Calculated properties

Within r²SCAN on HSE06 geometries, the chlorine–phosphorus complex (Cl<sub>C</sub>–P<sub>Si</sub>) in 4H-silicon carbide (#186) (4H polytype, charge -1, spin 1/2, on the hexagonal site of C and the quasi-cubic site of Si, about C1 symmetry, nucleus: Si with 3 C at 1.83 to 1.84 Å and 1 Cl at 2.41 Å, with the most spin) (remark: the isotropic part lacks core polarization) is found to have an isotropic ²⁹Si hyperfine parameter A<sub>iso</sub> of -103 MHz and a ²⁹Si dipolar hyperfine coupling T (A∥ = a<sub>iso</sub> + 2T) of -39.5 MHz.